DFT results

RbMg4Sb3 (P4/mmm), +0.5% uniaxial strain along [001]; r2SCAN+D4; hole mass (harmonic mean over directions): 0.558 m_e; energy relative to the unstrained cell: 0.081 meV/atom; uniaxial stress, positive in tension: 0.167 GPa
Hf2ZrPbO8 (P-42m); TPSS; hole mass (harmonic mean over directions): 1.692 m_e; median energy of the optical transitions: 7.389 eV
Hf4ZrS6Se4 (P3m1); HLE16; hole mass (harmonic mean over directions): 0.409 m_e
HgI (I4/mmm), at 2 GPa; BEEF-vdW; hole mass (harmonic mean over directions): 0.513 m_e
Cd2La3YO8 (Amm2); r2SCAN meta-GGA (remark: doubtful); hole mass (harmonic mean over directions): 0.714 m_e
Ag2ZnSiSTe3 (Cm); r2SCAN meta-GGA; hole mass (harmonic mean over directions): 0.518 m_e
C5FeO5 (C2/c), +2% biaxial strain in the (001) plane, other dimensions held; rVV10 (remark: doubtful); hole mass (harmonic mean over directions): 6.700 m_e
Ca4As2HBr (R-3m); DFT (PBEsol); hole mass (harmonic mean over directions): 0.692 m_e; shear modulus (Hill average): 17.75 GPa; Young's modulus (Hill average): 44.89 GPa; elastic constant C11: 68.38 GPa; elastic constant C12: 27.91 GPa
ordered Cd0.5Mg0.375Zn0.125S0.25Te0.75 (Cm), +1.5% shear strain between [010] and [100]; vdW-DF-C09; hole mass (harmonic mean over directions): 0.301 m_e
C6H2Br2N2O (P212121), at 2 GPa; rVV10 (remark: doubtful); hole mass (harmonic mean over directions): 6.370 m_e
β-Zn2V2O7, +5.4% shear strain between [010] and [100]; GLLB-SC; hole mass (harmonic mean over directions): 2.245 m_e
C10H12P2O4 (P-1); rVV10; hole mass (harmonic mean over directions): 2.192 m_e
Sn3Zr2SSe9 (P3m1); rev-vdW-DF2 (remark: doubtful: the gap is so narrow that the bands may be inverted); hole mass (harmonic mean over directions): 0.285 m_e
alpha-Mg2C3, at 12 GPa; PBEsol+D3(BJ); hole mass (harmonic mean over directions): 1.152 m_e
zinc-blende ZnTe, +1.12% shear strain between [110] and [001]; GLLB-SC; hole mass (harmonic mean over directions): 0.205 m_e [observed: unstrained ZnTe (F-43m): hole mass = 0.6 m_e (300 K)]
RuN3O3Br (P63mc); DFT-LDA (remark: doubtful); hole mass (harmonic mean over directions): 2.377 m_e